Formula	Space group	lab value	Method	Remark	Result
trirutile Al$_{2}$O$_{6}$Te	-	-	G0W0 with the Bethe-Salpeter equation (from r2SCAN)	-	computed optical bandgap at the G0W0/BSE level 4.79 eV; lowest direct exciton energy (G0W0+BSE) 4.79 eV; computed binding energy of the exciton associated with the optical gap 0.50 eV
monoclinic HfO$_{2}$	-	band gap 5.8 eV (monoclinic)	G0W0 with the Bethe-Salpeter equation (from r2SCAN)	-	computed optical bandgap at the G0W0/BSE level 5.63 eV; lowest direct exciton energy (G0W0+BSE) 5.70 eV; computed binding energy of the exciton associated with the optical gap 0.58 eV
GaInO$_{6}$Te	No. 102	-	G0W0 with the Wannier-Mott model (from r2SCAN)	with the binding by the Wannier-Mott model	computed optical bandgap at the G0W0/BSE level 3.10 eV; lowest direct exciton energy (G0W0+BSE) 3.10 eV